1. Er2MoO5 (C2/m): HSE06 (remark: 4f levels left out) calculated band gap 1.24 eV
2. monoclinic ScTaO3 (C2), no spin: r²SCAN+U ρ_calc 7.94 g/cm^3
3. orthorhombic InVO4 (indium orthovanadate) (Pnma): r²SCANh formation energy from the elements -2.21 eV/atom
4. orthorhombic Mn2MoF7 (C222_1): r²SCAN+U calculated band gap 3.90 eV
5. tetragonal RuIr2O6(210) slab (P4_2/mnm): r2SCAN surface energy per unit area 1.99 J m⁻²
6. triclinic Pt3GeSe5 (P-1): r²SCAN+rVV10 volume per atom 20.5 Å³ per atom
7. monoclinic NiO(OH) (nickel(III) oxide hydroxide) (Cm): r²SCAN+U maximum magnetic moment on an individual atom 1.01 Bohr magnetons, saturation magnetization 0.35 T, energetic preference for ferromagnetism over the lowest-lying alternative ordering 3 meV per magnetic atom
8. triclinic Hf2SnO5 (P-1): r²SCAN+rVV10 ρ_calc 8.69 g/cm^3, decomposition energy ΔE_d (compound minus competing phases) 61 meV atom⁻¹, cohesive energy 7.09 eV/atom
9. tetragonal HgReO3 (I4mm): r²SCAN+rVV10 formation energy from the elements -1.32 eV/atom
10. orthorhombic LiTaCo2B8 (Amm2): r2SCAN bulk modulus K 247 GPa
11. zinc-blende beryllium monoxide: r2SCAN magnetization M 0.00 μB per atom
12. YCoHfN3 (R3m): r2SCAN formation energy from the elements -1.31 eV/atom